According to hybrid DFT (HSE06), Ca2MgTaO5F (space group Pc) has a calculated energy band gap of 6.29 eV.
At the DFT (r2SCAN) level, the (112) surface of D022-TiGa3 (space group I4/mmm) shows a vacuum work function of 4.14 eV.
According to r2SCAN+rVV10, YbHgSn2P2 (space group P-3m1) has a cell volume per atom of 24.3 A^3/atom.
At the DFT (r2SCAN) level, MoAs (space group P-6m2) shows a shear modulus of 118 GPa and a tensile modulus of 295 GPa.
At the r2SCAN+rVV10 level, Ti5Fe2Ru8Sn2Si3 (space group Cm) shows a net magnetic moment μ of 0.00 Bohr magnetons per atom.
According to DFT (r2SCAN), RuIr3O8 (space group Immm) has a net magnetic moment μ of 0.04 Bohr magnetons per atom.
According to DFT (r2SCAN), a neutral vacancy on the Ca sublattice in Ca8Au3Si12 (space group Amm2) (under calcium-rich conditions) has an energy of formation of 3.53 eV.
At the DFT (r2SCAN) level, Y3MgN3 (space group P4/mmm) shows a cell volume per atom of 15.8 A^3/atom.